Formula & Symmetry & System & Method & Remark & ΔE relative to R$\bar{3}$c [meV atom⁻¹] \\
\hline
CO2 & P42/mnm & started as P41212 & GAM & doubtful: it includes the strain energy of another functional's geometry & -2.37 \\